First-principles data

[PET-OMAD-S (machine-learned potential)] CoNiSi2 (space group P21), (100) surface, 8.9 Å film: surface formation energy = 2.09 J m-2
[HSE06@PBE] InGa4P5 (space group Imm2, No. 44): theoretical bandgap = 1.99 eV
[rev-vdW-DF2] W2SSe3 (space group P-3m1, No. 164), neutral tungsten on the selenium site (site 1 of 3), 36-site supercell: theoretical energy separation between the highest filled and lowest empty states = 0.000 eV
[GGA-PBEsol] δ-TiN, carbon incorporated on the nitrogen sublattice, 1 of 16 replaced: substitution energy = 1.79 eV
[GGA-PBEsol] TiNbSi4 (space group Amm2, No. 38), (010) slab, 5.3 Å thick layer: vacuum work function = 4.37 eV
[PBE0@PBE] In2Al2PAs3 (space group Cm), (010) surface, 4.1 Å film: theoretical min. direct gap = 3.271 eV
[r2SCAN meta-GGA] greenockite (CdS), (10-10) slab, 3.6 Å thick layer: mean nearest-neighbour distance = 2.460 Å, film thickness (nucleus to nucleus) = 1.707 Å, shortest interatomic distance d_min = 2.460 Å
[DFT-LDA] Sc4MgZnS8 (space group F-43m, No. 216), neutral sulfur vacancy defect (next to 1 Mg and 3 Sc), 28-site supercell (remark: doubtful): cell spin magnetic moment = 0.103 μB, highest spin moment of any atom = 0.035 μB
[PBE0@PBE] wurtzite AlSb (space group P63mc), (10-10) surface, 11.3 Å film: electron affinity = 3.24 eV; vs measured: AlSb (zincblende, F-43m): electron affinity = 3.64 eV (298 K)
[GGA-PBEsol] Sc2InN3 (space group Immm): lattice constant a = 3.215 Å, cell length b = 4.531 Å, unit-cell parameter c = 9.564 Å
[WC] β′-AuZn: D(E) averaged from about 0.4 eV below to about 0.4 eV above EF = 0.234 states/eV per atom
[Stillinger-Weber (force field)] ZnHgSTe (space group P3m1, No. 156): volume = 26.6 Å³/atom
[PBE+D3(BJ)] AgLi5AlSn (space group R3m, No. 160), indium incorporated on the silver sublattice, 1 of 4 replaced (remark: doubtful: it includes the strain energy of another functional's geometry): substitution energy = -0.11 eV
[r2SCAN meta-GGA] CuAl3 (space group Pm-3m, No. 221), (111) slab, 6.7 Å thick layer: vacuum work function = 4.14 eV
[HSE06@PBE] GaAlAs2 (space group Pmn2_1, No. 31), (100) slab, 12.2 Å thick layer: theoretical bandgap = 1.62 eV
[PBE+D3(BJ)] hexagonal GaTe, 2D form, layer count 4: cleavage energy = 0.31 J m-2